Computed values

| formula | space group | system | method | remark | highest zone-center phonon frequency [cm⁻¹] |
|---|---|---|---|---|---|
| B20 RuSi | - | - | PBE | without LO-TO splitting | 434 |
| cubic Ag$_3$Sb | Pm-3m, no. 221 | - | PET-OMat-S (machine-learned potential) | without LO-TO splitting | 128 |
| tetragonal BaAl$_4$Si$_3$ | P4/mmm, no. 123 | - | SevenNet-l3i5 (machine-learned potential) | without LO-TO splitting | 309 |
| tetragonal BNbO$_4$ | I4$_1$/amd, no. 141 | - | r2SCAN | without LO-TO splitting | 986 |
| rhombohedral PtCo$_5$Al$_2$ | R-3m, no. 166 | - | PET-OMat-S (machine-learned potential) | without LO-TO splitting | 328 |
| Bi2SSeTe | - | isolated sheet, -1.5% in-plane biaxial strain | PET-OMat-S (machine-learned potential) | without LO-TO splitting | 226 |
| TiN | - | +3% biaxial strain in the (110) plane, other dimensions held | MEAM (force field) | without LO-TO splitting | 514 |
| cubic Mg$_3$NCl$_3$ | Pm-3m, no. 221 | - | PET-OMat-S (machine-learned potential) | without LO-TO splitting | 337 |
| tetragonal CaCdO$_2$ | P4/mmm, no. 123 | - | vdW-DF-cx | without LO-TO splitting | 602 |
| monoclinic HfGeO$_4$ | C2/m, no. 12 | on the lattice of HfTiO4 | PBEsol | without LO-TO splitting | 918 |
| monoclinic InGaAlP$_3$ | Cm, no. 8 | - | PET-OMat-S+D3(BJ) (machine-learned potential) | without LO-TO splitting | 451 |
| trigonal CdZn$_3$S$_3$Se | P3m1, no. 156 | +4.5% biaxial strain in the (0001) plane, other dimensions held | PBEsol | without LO-TO splitting | 308 |